First-principles data

| formula | symmetry | case | theory | result |
|---|---|---|---|---|
| AsCd₂I | P3m1 | - | GGA-PBEsol | density 6.286 g/cm³; mean distance to the nearest neighbour 2.756 Å; lattice constant a 4.198 Å; lattice constant c 7.385 Å; mean distance from the Cd site to its first shell of neighbours 2.869 Å |
| Cd₅S₃Se₃Zn | P3m1 | (0001) in-plane biaxial strain of +0.5% | r²SCAN | lattice constant a 4.205 Å; lattice constant c 20.59 Å; density 5.058 g/cm³; mean distance to the nearest neighbour 2.534 Å; shortest distance from Cd to its first shell of neighbours 2.541 Å; longest distance from Cd to its first shell of neighbours 2.657 Å |
| gallium aluminum arsenide (Ga₃AlAs₄) | Cm | +3% strain applied along the [001] axis | GGA-PBEsol | mean electron effective mass 0.04 electron masses |
| marcasite-type RuSb₂ | Pnnm | - | GGA-PBEsol | longest distance from Ru to its first shell of neighbours 2.646 Å |